First-principles data

Formula	Case	Theory	Remark	Result
yttrium-doped wurtzite Al0.75Sc0.25N (16.7% of cation sites)	(0001) film at +3% biaxial strain, one quasi-random Al28Sc12Y8N48 cell	r2SCAN+rVV10	-	cell volume divided by the number of cation sites 25.01 Å^3; ratio of the c to the a lattice parameter 1.404; average internal cell parameter u, in units of c 0.4207; σ∥ (mean in-plane stress, tensile positive) 6.4 GPa
Mg/Si co-substituted wurtzite AlN with cation-site fractions of 25% Mg and 25% Si	stress-free, one quasi-random Al24Mg12Si12N48 cell, uniform polarization reversal through the layered hexagonal structure	r2SCAN+rVV10	-	cell volume per cation at the saddle point 19.71 Å^3; lattice parameter ratio c/a of the transition-state structure 1.268; calculated band gap (at the transition state) 2.7 eV
strontium-doped HfO2 in the polar Pca2_1 phase, Sr on 3.12% of cation sites with compensating V_O on 1.56% of O sites	stress-free, one quasi-random Hf31SrO63 cell, uniform polarization reversal with the polar and spacer layers swapping roles	r2SCAN+rVV10	another path to the same state is lower	cell volume per cation at the saddle point 35.43 Å^3; calculated band gap (at the transition state) 4.3 eV
sphalerite-structure Al0.75Sc0.25N:Gd (8.33 at.% of cations)	stress-free, one quasi-random Al32Sc12Gd4N48 cell	r2SCAN+rVV10	-	cell volume divided by the number of cation sites 23.79 Å^3
polar o-ZrO2 co-doped with cation-site Ta (3.12%) and anion-site N (1.56%)	stress-free, one quasi-random Zr31TaO63N cell, lowest unconstrained path found for polarization reversal in 32 formula units	r2SCAN+rVV10	-	cell volume per cation at the saddle point 33.91 Å^3; calculated band gap (at the transition state) 4.2 eV
Ca-doped tetragonal (P42/nmc) HfO2 with Ca on 6.25% of cation sites and compensating vacancies on 3.12% of O sites	clamped to the polar phase's (001) plane at +2% biaxial strain, in its own lowest orientation, one quasi-random Hf30Ca2O62 cell	r2SCAN+rVV10	the tetragonal cell is distorted, and is tetragonal only on average	cell volume divided by the number of cation sites 34.40 Å^3; σ∥ (mean in-plane stress, tensile positive) 7.4 GPa
layered hexagonal (held flat) AlN with In on 8.33% of the cation sites, with the dopants filling adjacent basal planes in turn	stress-free, Al44In4N48 cell	r2SCAN+rVV10	-	cell volume divided by the number of cation sites 20.28 Å^3; ratio of the c to the a lattice parameter 1.272
zinc-blende Al0.67Sc0.33N co-doped with 2.08% Ti on the cation sublattice and 2.08% C on the anion sublattice	stress-free, one quasi-random Al31Sc16TiCN47 cell	r2SCAN+rVV10	-	cell volume divided by the number of cation sites 23.39 Å^3
antipolar orthorhombic (Pbca) HfO2 with La on 12.5% of the cation sites and Mo on 6.25% of the cation sites	stress-free, one quasi-random Hf26La4Mo2O64 cell	r2SCAN+rVV10	-	cell volume divided by the number of cation sites 34.39 Å^3
monoclinic (P21/c) HfO2 with Si on 6.25% of the cation sites	clamped to the polar phase's (111) plane at -3% biaxial strain, in its own lowest orientation, one quasi-random Hf30Si2O64 cell	r2SCAN+rVV10	the monoclinic phase is strongly distorted	cell volume divided by the number of cation sites 33.48 Å^3; σ∥ (mean in-plane stress, tensile positive) -5.3 GPa
antipolar orthorhombic (Pbca) Hf0.5Zr0.5O2 doped with 3.12 cat.% Mn, charge-compensated by oxygen vacancies on 1.56% of the O sites	stress-free, one quasi-random Zr16Hf15MnO63 cell	r2SCAN+rVV10	-	cell volume divided by the number of cation sites 33.32 Å^3; N↑ − N↓ spin moment per cell, starting from parallel spins 5 Bohr magnetons
layered hexagonal (held flat) AlN with Mg on 4.17% of the cation sites and Sn on 4.17% of the cation sites	stress-free, one quasi-random Al44Mg2Sn2N48 cell	r2SCAN+rVV10	-	cell volume divided by the number of cation sites 19.92 Å^3; ratio of the c to the a lattice parameter 1.263
polar orthorhombic (Pca21) ZrO2 with Ca on 3.12% of the cation sites and compensating vacancies on 1.56% of the O sites	(001) film at +1% biaxial strain, one quasi-random Zr31CaO63 cell, uniform polarization reversal with oxygen crossing the cation planes, through Pbcm	r2SCAN+rVV10	-	cell volume per cation at the saddle point 33.58 Å^3; calculated band gap (at the transition state) 3.5 eV
co-substituted layered hexagonal GaN (no buckling allowed) with Mg at a cation fraction of 2.08% and O at an anion fraction of 2.08%	stress-free, one quasi-random Ga47MgN47O cell	r2SCAN+rVV10	-	cell volume divided by the number of cation sites 22.21 Å^3; ratio of the c to the a lattice parameter 1.421
wurtzite AlN with Er on 41.7% of the cation sites	stress-free, one quasi-random Al28Er20N48 cell, uniform polarization reversal through the layered hexagonal structure	r2SCAN+rVV10	4f levels left out	cell volume per cation at the saddle point 25.29 Å^3; lattice parameter ratio c/a of the transition-state structure 1.280; calculated band gap (at the transition state) 1.7 eV
In-doped monoclinic HfO2 (P21/c) with In on 6.25% of cation sites and charge-compensating vacancies on 1.56% of O sites	clamped to the polar phase's (111) plane at +2% biaxial strain, in its own lowest orientation, one quasi-random Hf30In2O63 cell	r2SCAN+rVV10	-	cell volume divided by the number of cation sites 33.33 Å^3; σ∥ (mean in-plane stress, tensile positive) -2.6 GPa
indium-doped Hf0.5Zr0.5O2 in the polar Pca2_1 phase, In on 18.8% of cation sites with compensating V_O on 4.69% of O sites	stress-free, one quasi-random Hf13Zr13In6O61 cell	r2SCAN+rVV10	the polar phase is strongly distorted; a more distorted form of the stress-free polar phase is lower	cell volume divided by the number of cation sites 33.68 Å^3; average anion off-centring along the polar direction, relative to the fluorite sites 0.186 Å
polar orthorhombic (Pca21) HfO2 with Si on 6.25% of the cation sites and uncompensated vacancies on 1.56% of the O sites	stress-free, one quasi-random Hf30Si2O63 cell, uniform polarization reversal with the polar and spacer layers swapping roles	r2SCAN+rVV10	another path to the same state is lower	cell volume per cation at the saddle point 34.37 Å^3; calculated band gap (at the transition state) 2.1 eV
antipolar orthorhombic (Pbca) HfO2 with Zr on 50% of the cation sites, with the dopants filling adjacent cation planes in turn, normal to the polar phase's c axis	stress-free, Hf16Zr16O64 cell	r2SCAN+rVV10	-	cell volume divided by the number of cation sites 33.25 Å^3
antipolar orthorhombic (Pbca) HfO2 doped with 3.12 cat.% Be, charge-compensated by oxygen vacancies on 1.56% of the O sites	stress-free, one quasi-random Hf31BeO63 cell	r2SCAN+rVV10	-	cell volume divided by the number of cation sites 32.85 Å^3
antipolar o-Hf0.5Zr0.5O2 (Pbca)	clamped to the polar phase's (111) plane at -3% biaxial strain, in its own lowest orientation, one quasi-random Hf16Zr16O64 cell	r2SCAN+rVV10	-	cell volume divided by the number of cation sites 32.17 Å^3; σ∥ (mean in-plane stress, tensile positive) -13.2 GPa
wurtzite AlN with Mg on 25% of the cation sites and Ta on 12.5% of the cation sites	(0001) film at +3% biaxial strain, one quasi-random Al30Mg12Ta6N48 cell, lowest unconstrained path found for polarization reversal in 48 formula units	r2SCAN+rVV10	-	cell volume per cation at the saddle point 22.87 Å^3; lattice parameter ratio c/a of the transition-state structure 1.451; calculated band gap (at the transition state) 2.2 eV
sphalerite-structure AlN:Er (33.3 at.% of cations)	stress-free, one quasi-random Al32Er16N48 cell	r2SCAN+rVV10	-	cell volume divided by the number of cation sites 24.87 Å^3
O-deficient orthorhombic Pca2_1 HfO2 with uncompensated vacancies on 3.12% of the O sites	(001) film at -2% biaxial strain, Hf32O62 cell	r2SCAN+rVV10	-	cell volume divided by the number of cation sites 32.08 Å^3; average anion off-centring along the polar direction, relative to the fluorite sites 0.313 Å; σ∥ (mean in-plane stress, tensile positive) -10.3 GPa
scandium-doped wurtzite AlN (8.33% of cation sites)	(0001) film at +2% biaxial strain, one quasi-random Al44Sc4N48 cell, lowest unconstrained path found for polarization reversal in 48 formula units	r2SCAN+rVV10	-	cell volume per cation at the saddle point 22.01 Å^3; lattice parameter ratio c/a of the transition-state structure 1.544; calculated band gap (at the transition state) 4.0 eV
HfO2, polar orthorhombic phase (Pca21)	clamped to the polar phase's (101) plane at +1% biaxial strain, in its own lowest orientation	r2SCAN+rVV10	-	cell volume divided by the number of cation sites 33.49 Å^3; σ∥ (mean in-plane stress, tensile positive) 3.9 GPa
antipolar orthorhombic (Pbca) ZrO2 with La on 3.12% of the cation sites, Ga on 3.12% of the cation sites and compensating vacancies on 1.56% of the O sites	stress-free, one quasi-random Zr30LaGaO63 cell	r2SCAN+rVV10	-	cell volume divided by the number of cation sites 33.73 Å^3
manganese-doped HfO2 in the polar Pca2_1 phase, Mn on 3.12% of cation sites with compensating V_O on 1.56% of O sites	stress-free, one quasi-random Hf31MnO63 cell, lowest unconstrained path found for polarization reversal in 32 formula units	r2SCAN+rVV10	-	cell volume per cation at the saddle point 32.88 Å^3; calculated band gap (at the transition state) 2.2 eV
polar orthorhombic (Pca21) Hf0.5Zr0.5O2 with Gd on 6.25% of the cation sites and F on 3.12% of the anion sites	stress-free, one quasi-random Hf15Zr15Gd2O62F2 cell, lowest unconstrained path found for polarization reversal in 32 formula units	r2SCAN+rVV10	4f levels left out	cell volume per cation at the saddle point 33.70 Å^3; calculated band gap (at the transition state) 4.6 eV
Sn:HfO2 in the antipolar Pbca phase, 6.25 cation% Sn	stress-free, one quasi-random Hf30Sn2O64 cell	r2SCAN+rVV10	-	cell volume divided by the number of cation sites 32.86 Å^3
polar o-phase of ZrO2 (space group Pca2_1) doped with Nb at 12.5% of cation sites and charge-balanced by vacancies on 3.12% of cation sites	stress-free, one quasi-random Zr27Nb4O64 cell, uniform polarization reversal with oxygen crossing the cation planes, through Pbcm	r2SCAN+rVV10	-	cell volume per cation at the saddle point 32.80 Å^3; calculated band gap (at the transition state) 3.5 eV
NaCl-type ZnO with 25% Li and 25% Sc substitution on the cation sublattice	stress-free, one quasi-random Zn24Li12Sc12O48 cell	r2SCAN+rVV10	-	cell volume divided by the number of cation sites 19.55 Å^3